Calculated properties

When bilayer α-In₂Se₃ with oppositely polarized layers (tetrahedral sides inward) sliding from AcBbA BcCaB into AcBbA CaAbC registry (vertical pressure Pz = 0.5 GPa, site labels in bottom-up order, uppercase anions) is calculated with optB86b-vdW (remark: not checked against measurements; a layer's own planes slip at some shifts, so it may keep its form only by symmetry; sensitive to the choice of valence shells; a change to the β form may be easier than sliding), the activation energy for interlayer sliding is 27.01 meV per unit cell and the sliding energy barrier per unit area is 1.904 meV/Å².